monoclinic Be₉C₃N₂ [P2/m, no. 10] by HSE06 → theoretical least direct gap 2.16 eV
tetragonal TaNb₂Au [P4/nmm, no. 129] by PBEsol → bulk modulus 199 GPa
monoclinic HfSnO₄ [P2/c, no. 13] by HSE06 → formation energy -2.63 eV per atom
SrSn5As4 [P2/m], (101) surface by r2SCAN → surface energy 0.34 J/m²
tetragonal Mo₄Zn₃Al₈Si [P4/mmm, no. 123] by r2SCAN → density 5.86 g/cm³, energy above competing phases 65 meV/atom, cohesive energy 4.03 eV/atom, states at Fermi level 0.15 per eV per atom
tetragonal NaZrPd₆ (2 0 1) surface [P4/mmm, no. 123] by r2SCAN → work function 4.05 eV
triclinic CsMg₂RhSb₃O₁₁(OH) [P-1, no. 2] by HSE06 → theoretical least direct gap 3.09 eV
Eu2Pd3Ag14 [R-3m], (10-10) surface by r2SCAN → surface energy 1.01 J/m²
tetragonal Ir₈ZnGa₅As [P4mm, no. 99] by r2SCAN → shear modulus 90 GPa, Young's modulus 240 GPa
monoclinic Li₄Sr₄Sb₃As [Pm, no. 6], light: sun, lifetime: 1, gap: HSE06, bands: semilocal by AMSET (on r2SCAN's bands) → mobility of electrons in the cell 43.9 cm²/(V s), mobility of holes in the cell 58.9 cm²/(V s)
Cu3PSe2S2 [Pmn21], interstitial H by r2SCAN, against HSE06's band edges → defect's donor level, below the conduction-band bottom 0.94 eV, defect's acceptor level, above the valence-band top 0.72 eV, defect's deepest level, from the nearer band edge 0.72 eV, formation energy of interstitial H⁺ at the valence-band top 1.11 eV
chalcopyrite CuAlTe₂ (1 1 0) surface by the study of adsorption in HSE06 (starting from r2SCAN's structures) → adsorption energy of H by HSE06 0.63 eV, adsorption energy of CO by HSE06 -0.49 eV, adsorption energy of H less that of CO by HSE06 1.13 eV
rhombohedral PdBi₃ [R-3m, no. 166], no spin by r2SCAN → volume 29.2 Å³ per atom
monoclinic Ag₉Sb₈O₂₄ [Pm, no. 6] by r2SCAN → volume 13.5 Å³ per atom
tetragonal ScZr₂Cu₂ [I4/mmm, no. 139] by PBEsol → volume 17.8 Å³ per atom
monoclinic ordered CoGe₀.₅Si₀.₅ [P2₁, no. 4], compare: mixture by RPBE against the same mixture relaxed again → energy in RPBE above the mixture of its competing phases 34 meV per atom
hexagonal SrGd₃YSi₃O₁₃ [P6₃, no. 173] by r2SCAN+U ΔSCF → Stokes shift of Ce³⁺ 0.48 eV
trigonal Cr₂Ti₂V₂O₉ [P-3c1, no. 165] by HSE06 → net magnetic moment 0.00 μB per atom
MgV2O6 [C2/m] by HSE06 → theoretical band gap 4.21 eV
hexagonal Al₃BC₃ [P6₃/mmc, no. 194] by HSE06+D3 → volume 11.1 Å³ per atom
Sr2La2Sc2O7S [Cmmm], (021) surface by r2SCAN → surface energy 0.99 J/m²
monoclinic Zn₇Ga₁₄Ge₁₀N₃₂ [Pm, no. 6] by HSE06 → theoretical band gap 2.85 eV
orthorhombic Pr₂PdSnO₇ [Imma, no. 74] by PBEsol → shear modulus 85 GPa, Young's modulus 219 GPa
K3La2V3O12 [Ia-3d] by r2SCAN → formation energy -2.90 eV per atom